V2GaC MAX phase, +1% [1-100] uniaxial strain, lateral dimensions fixed by HSE06 → density of states within about 0.2 eV of the Fermi energy 0.434 states/eV per atom
NbW7 [P4/mmm], +2.4% uniaxial strain along [110] by HSE06 → density of states within about 0.2 eV of the Fermi energy 0.291 states/eV per atom, ΔE vs. the undeformed cell 12.72 meV per atom, longitudinal stress in uniaxial tension (+) or compression (−) 10.40 GPa
Ba2Pd6GaAs [No. 166], -1% uniaxial deformation along [0001] by OFR2 (remark: doubtful: the average over energy may be far from the value at the Fermi level itself, and can even change the other way) → density of states within about 0.2 eV of the Fermi energy 0.315 states/eV per atom
Y2TiIrSi2 [No. 115] by OFR2 → density of states within about 0.2 eV of the Fermi energy 0.672 states/eV per atom, spin polarisation in the vicinity of the Fermi level 6.45 %, largest atomic spin magnetic moment 0.288 Bohr magnetons
ScMn2 [No. 227], fixed HoMn2 cell by PBEsol → density of states within about 0.2 eV of the Fermi energy 1.363 states/eV per atom, spin polarisation in the vicinity of the Fermi level 31.70 %
LaNiRuSn2 [No. 129] by r2SCAN → density of states within about 0.2 eV of the Fermi energy 0.533 states/eV per atom
SnInO4 [I-4m2], -2.4% biaxial strain in the (110) plane by PBEsol → density of states within about 0.2 eV of the Fermi energy 1.139 states/eV per atom, ΔE vs. the undeformed cell 4.632 meV per atom, mean in-plane normal stress in the tension-positive convention -2.096 GPa
Ti4MoIr3 [I4/mmm], on the lattice of Hf4MoIr3 by r2SCAN → density of states within about 0.2 eV of the Fermi energy 0.562 states/eV per atom, G_VRH 51.27 GPa, E_Hill 132.9 GPa, C11 187.6 GPa, C12 82.91 GPa, C13 48.10 GPa